DFT results

## BaCaAg2As2 (P-3m1), +2% biaxial strain in the (11-20) plane, other dimensions held
BEEF-vdW results
lowest optical phonon at the zone centre (negative if imaginary): 39.03 cm⁻¹